First-principles data

When a v_Fe^{0} center in cubic Fe2Al3Si (#227) (Fe-rich) is calculated with r²SCAN, the formation energy E_f is 0.9 eV. When interstitial H in BaPt2P3 (P21/c) is calculated with r2SCAN with HSE06 band edges, the trap level E_t − E_v (0/1+) is 0.46 eV and the trap depth E_c − E_t (0/1+) is 0.01 eV. We ran r²SCAN on the (010) surface of BiCd2O2(AsO4) (Cmc21) (ending in 2 O over OAs) and found that its surface formation energy is 0.5 J/m^2. We ran r2SCAN+U on the (021) surface of Cu2NiO4 (C2/c) (ending in half a plane of O over half a plane of Cu, half a plane of O and O) and found that its outward relaxation of surface O atoms relative to the slab center is -0.08 Å. When a (1 0 0) slab of sulvanite Cu3NbSe4 (#215) (top layer a half layer of Cu, then 2 Se) is calculated with r²SCAN, the surface formation energy is 0.5 J/m^2. We ran r²SCAN on Sn migration by the interstitial mechanism in HfSiO4 (I41/amd) (zircon-type, charge 0) (remark: The lowest form's or the saddle's largest moves, in the smaller cell and then in HSE06, add up to over 0.8 Å, so HSE06's value is less sure) and found that its migration barrier along [0 0 1] is 0.30 eV and its migration barrier ΔE_m in all three dimensions (upper limit) is 1.37 eV. When a (0 0 1) slab of orthorhombic LaRhS3 (#62) (top layer S, then La, from the bulk band edges) is calculated with HSE06, the E_vac − E_VBM is 5.1 eV. We ran r²SCAN on the (10-1) surface of Sr2InTaO6 (P21/c) (ending in O over O and O) and found that its surface formation energy is 1.4 J/m^2. We ran r²SCAN on the (10-14) surface of GaZr2(PO4)3 (R-3c) (ending in ZrO2 over O) and found that its outward relaxation of surface Zr atoms relative to the slab center is -0.31 Å and its outward relaxation of surface O atoms relative to the slab center is 0.15 Å. We ran r²SCAN on a self-trapped electron in YScO3 (P63cm) and found that its E_ST is 0.29 eV, its E_c − E_t is 1.24 eV and its strain energy of the distorted lattice is 0.95 eV. When an Al_Zn center in orthorhombic CaZnO2 (#33) (in the growth that favours it most) is calculated with r2SCAN with HSE06 band edges, the defect formation energy at the valence band maximum (q = +1) is -2.90 eV and the defect formation energy at the valence band maximum (q = 0) is 0.87 eV. We ran r2SCAN+rVV10 with HSE06 band edges on a Te_i center in cubic Zn3BeTe4 (#215) (in the growth that favours it most) and found that its formation energy for E_F in the middle of the band gap is 2.79 eV. We ran r²SCAN on the (0001) surface of Ba6NiPd (P-31c) (ending in half a plane of Pd over 3 Ba) and found that its surface formation energy is 0.5 J/m^2. When La on Ba's site in Ba2Y2O5 (C2/m) is calculated with r2SCAN with HSE06 band edges, the trap level E_t − E_v (0/1+) is 4.32 eV and the trap depth E_c − E_t (0/1+) is 0.03 eV. When a neutral Ba vacancy in Ba4Ag4Si2Te9 (Pbam) (Ba-rich) is calculated with r2SCAN+rVV10, the defect formation energy without geometry optimisation is 5.33 eV and the change in net magnetisation is 0.0 μB. We ran r²SCAN on the (10-11) surface of Sc3N2 (P-3m1) (ending in Sc over N) and found that its half the trace of the surface stress tensor (tensile positive) is 1.7 N/m. When a neutral Te vacancy in monoclinic NbTe2 (C2/m) (site 4i at 0.3 0 0.38, Te-rich) is calculated with r2SCAN+rVV10, the defect formation energy without geometry optimisation is 2.61 eV and the change in net magnetisation is 0.0 μB. We ran HSE06 on rhombohedral Hf(SeO3)2 (#146) and found that its calculated monolayer energy gap is 5.77 eV. We ran r2SCAN+rVV10 on a (0 1 0) slab of orthorhombic ZrS3 (#63) (top layer 2 S, then Zr, from the bulk band edges) and found that its conduction band minimum below the vacuum level is 4.9 eV. When monoclinic NbTeSeI2 (#12) is calculated with r2SCAN+rVV10, the calculated smallest direct gap including spin–orbit coupling (SOC) is 0.95 eV. When a (1 0 0) slab of tetragonal Nb4WMo3 (#123) (top layer a half layer of Nb, then WMo3) is calculated with r²SCAN, the mean specific surface energy is 3.36 J/m^2 and the isotropic part of the mean tensile surface stress is 2.1 N/m. We ran r2SCAN+rVV10 with HSE06 band edges on an As_Ge center in monoclinic GeSb4S7 (#11) and found that its trap level E_t − E_v (1−/1+) is 1.35 eV and its trap depth E_c − E_t (1−/1+) is 0.28 eV. We ran r2SCAN with HSE06 band edges on a v_Rh center in orthorhombic RhSbS3 (#62) (in the growth that favours it most) (remark: further charges may be stable) and found that its formation energy for E_F in the middle of the band gap is 1.39 eV. When a Li_Mg center in tetragonal Cu2MgSnTe4 (#82) is calculated with r2SCAN+rVV10 with HSE06 band edges, the trap level E_t − E_v (1−/0) is 0.05 eV and the trap depth E_c − E_t (1−/0) is 0.66 eV.